Simulation summary

At the DD-PBE0 on HSE06 geometries level, Mo_{Ge} in rutile GeO₂ (P4₂/mnm) (charge 0, spin 1, about D2h symmetry, nucleus: Ge with 6 O at 1.88 to 1.90 Å, 3.45 Å from the atom with the most spin, mean of 4 alike) shows a nuclear quadrupole coupling constant CQ of ⁷³Ge of 14.0 MHz and a spin-up minus spin-down electron count in the atom's Voronoi cell of 0.004 electrons.

According to PBEsol, the band of the torsion of CH3 bonded to N (4 modes per cell) at the reacting site after the step Hf(NMe2)4 → Hf(NMe2)3* + NMe2* on Ir(111) with no preadsorbed species (A_cell = 1.0 nm²) (remark: such values missed their lab check in r2SCAN+rVV10; the product may have lower forms) has a mean harmonic wavenumber weighted by IR intensity of 306 cm^-1.

According to DD-PBE0 on HSE06 geometries, N on O's site next to N on O's site in anatase TiO2 (I41/amd) (charge +1, spin 1/2, about Cs symmetry, nucleus: Ti with 4 O at 1.84 to 1.93 Å and 2 N at 1.90 to 2.23 Å, 2.23 Å from the atom with the most spin) (remark: not checked against measurements; this charge is never the stable one) has a CQ(⁴⁷Ti) of 6.80 MHz.

At the ωB97M-V//ωB97X-D3(BJ) level, the gas-phase dissociative ionization e⁻ + YH(NMe2)2 → Y(NMe2)2⁺ + H + 2 e⁻ (remark: not checked against measurements) shows a thermochemical threshold at 0 K of 8.28 eV.

At the HISS + transition-state theory with r²SCAN prefactors level, V_O in amorphous In-Ga-Zn-O (In:Ga:Zn = 2:3:1 at. ratio) (174-atom supercell, sample 4) (remark: a learned potential made the glass; not checked against measurements; corrected for the glass's own relaxation) shows a log10 D (cm²/s) at 100 °C, q = +2 of -19.0, a log10 D (cm²/s) at 200 °C, q = +2 of -15.3, a log10 D (cm²/s) at 300 °C, q = +2 of -12.8 and a log10 D (cm²/s) at 400 °C, q = +2 of -11.0.

At the r²SCAN+rVV10//rev-vdW-DF2 level, CO2 adsorbed on Rh(211) precovered with 5.6 CO per nm² (1.07 nm² cell) (remark: the same calculation in rev-vdW-DF2 missed its lab check on clean surfaces; the slab's lower magnetic state isn't used; it binds differently on the clean surface) shows a change in adsorption energy relative to the clean surface (positive = weaker binding) of 0.62 eV.

According to HSE06 on r²SCAN geometries, an O atom (bonded to 2 In and 2 Ga at 1.89 to 2.49 Å) in amorphous In-Ga oxide (In:Ga = 2:1) (defect-free, quenched sample 6) (remark: such values missed their lab check; a learned potential made the glass) has a ¹⁷O quadrupole coupling C_Q (eQV_zz/h) of 3.51 MHz.

According to DD-r²SCAN, Va_{Ti} in tetragonal TiSrO₃ (I4/mcm) (total magnetic moment 1 μB for q = -1 and 0 μB for q = -2, metastable configuration at q = -1) (remark: one charge is never the lowest (negative U); depends on the cell's size; may include a distortion of the host itself; from an extrapolated curve; such values missed their lab check) has a lattice relaxation energy in charge state -1, starting from the relaxed structure of charge state -2 of 1.44 eV and a Huang-Rhys parameter for charge state -1, from the relaxed geometry of charge state -2 of 39.

According to HSE06, Li_{C} in diamond (C) (total magnetization (μB): 2 for q = +1, 3 for q = 0) (remark: the spin is unsure) has a (+1/0) level relative to the valence band maximum of 0.97 eV and a (+1/0) level's depth below the conduction band minimum of 4.33 eV.

At the ωB97M-V/SMD//B3LYP-D4 level, aqueous HF + H₃O⁺ + ZrF₃-OZr(OH)₃ (ZrO₂ cluster model), intermediate of Zr-O bond cleavage (3 further explicit waters, etchant at 1 mol/L, its parts already together, a path on which the metal first binds the new group; at this point: with the bond whole and a new group other than water on the metal) shows a Wiberg bond order (WBO) of the zirconium–oxygen bond to the leaving group of 0.43, an IAO atomic charge at the Zr centre of 1.91 e and an IAO charge q(O) of the leaving atom of -0.81 e.

At the DD-PBE0 on r²SCAN geometries level, interstitial Ni in amorphous La₂O₃ (averaged over the lowest-energy site in each cell) (remark: not checked against measurements; a learned potential made the glass) shows a (+3/+2) level relative to the valence band maximum of 1.24 eV and a (+2/+1) level relative to the valence band maximum of 2.77 eV.

At the PBEsol at r²SCAN's lattice level, the C_{As}-S_{As} associate in GaAs (charge 0, Cs symmetry, local vibrational mode: the 3rd highest of 3, mainly a stretch of Ga-C) shows a harmonic vibrational frequency (64-site supercell, single k-point) of 531 cm^-1.